Calculated properties

AgCu2 in Fd-3m, In at the Ag position (In(Ag)), site fraction 1/8 by rMS-RPBEl => DOS near EF (about ±0.4 eV) 0.327 states/eV per atom
Y2IrGa3 in P63/mmc, Al substituting for Ga, 1 in 18 by GGA-PBEsol => DOS near EF (about ±0.4 eV) 0.555 states/eV per atom
Pd2B in Pnnm by BEEF-vdW (remark: doubtful: it includes the strain energy of another functional's geometry) => enthalpy of formation -0.21 eV atom⁻¹
gamma-Ba4Ta2O9 in P63/m, P at the O position (P(O)) (4-fold site), site fraction 1/18 by r²SCAN => net μ_spin per cell 1 μB